{"formula": "HfZrTi2S8", "case": "Sc_Ti in a sheet, 1 in 6", "xc": "HSE06", "remark": "doubtful", "electron work function [eV]": 7.08}
{"formula": "Pt2Al3", "case": "(11-20)-oriented film, about 8 Å thick", "xc": "PBEsol", "remark": "doubtful: the k-mesh, or the interpolation on it, may be too coarse", "electron work function [eV]": 4.84}